{"compound": "TiIrGe", "space_group": "P-62c, #190", "system": "neutral V_Ir defect (10-fold site), supercell size: 36 atoms", "method": "TM", "electronic DOS in a window of about ±0.4 eV centered on the Fermi energy [states/eV per atom]": 0.446}
{"compound": "MgRhCuSn", "space_group": "F-43m, #216", "system": "In_Sn defect, 25% In-doped", "method": "BEEF-vdW", "remark": "doubtful", "electronic DOS in a window of about ±0.4 eV centered on the Fermi energy [states/eV per atom]": 0.388}
{"compound": "Bi₃TaO₇", "space_group": "C222₁, #20", "system": "Ti_Ta defect, site fraction 1/4", "method": "SOGGA", "remark": "doubtful: it includes the strain energy of another functional's geometry", "energy of substitution [eV]": 1.27}
{"compound": "TaTe₅", "space_group": "Cmcm, #63", "system": "two-dimensional crystal, 2 layers thick", "method": "v2-sregTM", "remark": "doubtful", "electron work function [eV]": 4.16}
{"compound": "Mg₂NF", "space_group": "I4₁/amd, #141", "system": "(001) surface, 10.0 Å slab", "method": "PBEsol", "optical absorption of the free-standing film at λ = 589 nm [%]": 0.056, "optical absorption of the free-standing film at λ = 193 nm [%]": 12.91}
{"compound": "NpPd₂Ge₂", "space_group": "I4/mmm, #139", "system": "(100) surface, 8.2 Å slab", "method": "HSE06", "electronic DOS in a window of about ±0.2 eV centered on the Fermi energy [states/eV per atom]": 0.536, "spin polarisation of the electronic states near the Fermi level [%]": 17.01, "largest local magnetic moment (spin contribution) [μB]": 3.887}
{"compound": "BaCa4Te5", "space_group": "C2/m", "system": "neutral Te vacancy (next to 6 Ca), 30-atom cell", "method": "HSE06", "remark": "doubtful: a hybrid seldom loses a moment, so this one has probably kept a false state from its start", "calculated widest gap in the density of states around E_F [eV]": 2.240, "net spin magnetisation per cell [μB]": 0.000, "largest local magnetic moment (spin contribution) [μB]": 0.000}
{"compound": "Cd5Hg2Te7", "space_group": "Cm", "system": "neutral Hg vacancy (site 1 of 2), 42-atom cell", "method": "AK13", "remark": "doubtful", "calculated widest gap in the density of states around E_F [eV]": 0.818}
{"compound": "ZrAg₂In", "space_group": "Fm-3m, #225", "method": "PET-OMAD-S (machine-learned potential)", "volume [A^3/atom]": 18.8}
{"compound": "Y2NBi", "space_group": "P4/nmm", "method": "HSE06", "electronic DOS in a window of about ±0.2 eV centered on the Fermi energy [states/eV per atom]": 0.040}
{"compound": "Sc4Nb6Ge5As", "space_group": "P1", "system": "middle pair", "method": "HSE06", "electronic DOS in a window of about ±0.4 eV centered on the Fermi energy [states/eV per atom]": 0.404}
{"compound": "CoIn₂", "space_group": "Fddd, #70", "system": "(100) surface, 5.2 Å slab", "method": "PBEsol", "electronic DOS in a window of about ±0.2 eV centered on the Fermi energy [states/eV per atom]": 0.853, "spin polarisation of the electronic states near the Fermi level [%]": -38.04, "largest local magnetic moment (spin contribution) [μB]": 1.142}
{"compound": "Ir3Zn", "space_group": "I4/mmm", "method": "vdW-DF3-opt2", "electronic DOS in a window of about ±0.2 eV centered on the Fermi energy [states/eV per atom]": 0.556, "avg. Fermi velocity v_F [10⁵ m/s]": 4.674}
{"compound": "Pt₃PdNi₄", "space_group": "P4mm, #99", "system": "(110) surface, 3.8 Å slab", "method": "r²SCAN", "electronic DOS in a window of about ±0.2 eV centered on the Fermi energy [states/eV per atom]": 0.897, "spin polarisation of the electronic states near the Fermi level [%]": -57.46, "largest local magnetic moment (spin contribution) [μB]": 1.164}
{"compound": "Pd₅PtAl₂", "space_group": "I4/mmm, #139", "method": "MACE-MPA-0 (machine-learned potential)", "formation energy [eV per atom]": -0.63}
{"compound": "NaScP₂S₆", "space_group": "Fdd2, #43", "system": "Hf_Sc defect, site fraction 1/4", "method": "PBEsol", "energy of substitution [eV]": 1.79}
{"compound": "Zr₃TaS₈", "space_group": "R-3m, #166", "system": "Bi_Ta defect, site fraction 1/4", "method": "optB88-vdW", "electronic DOS in a window of about ±0.4 eV centered on the Fermi energy [states/eV per atom]": 0.265}
{"compound": "Fr2HCl", "space_group": "R-3m", "method": "r²SCAN", "conduction-band effective mass [m_e]": 0.46}
{"compound": "CdZnSi₂As₄", "space_group": "I-4, #82", "method": "PBEsol", "formation energy [eV per atom]": -0.13}
{"compound": "CsRbPtC2", "space_group": "P3m1", "system": "neutral Cs-on-Rb antisite, 30-atom cell, from the pure elements", "method": "OFR2", "remark": "doubtful: it includes the strain energy of another functional's geometry", "formation energy E_f [eV]": -0.13}
{"compound": "SnSi11", "space_group": "P31m", "system": "neutral Si vacancy (site 5 of 5), 36-atom cell, Si-rich", "method": "HSE06", "remark": "doubtful: it includes the strain energy of another functional's geometry", "formation energy E_f [eV]": 4.19}
{"compound": "L12 TiCo3", "space_group": "Pm-3m", "system": "Rh substituting for Co, 1 in 24", "method": "PBEsol", "a [Å]": 3.542, "mean distance between the dopant and its 12 nearest neighbours [Å]": 2.545, "volumetric strain based on volume per atom [%]": 1.176}
{"compound": "Rb₄K₂Fe₂O₅", "space_group": "Cm, #8", "system": "Ni_Fe defect (site 1 of 2), site fraction 1/4", "method": "r2SCAN+rVV10", "net spin magnetisation per cell [μB]": 2, "largest local magnetic moment (spin contribution) [μB]": 3.238}
{"compound": "Nb₇Mo₅", "space_group": "Cmmm, #65", "system": "neutral Nᵢ defect, 24-atom supercell, Mo-rich conditions", "method": "r2SCAN-L", "remark": "doubtful: it includes the strain energy of another functional's geometry", "formation energy E_f [eV]": -1.74}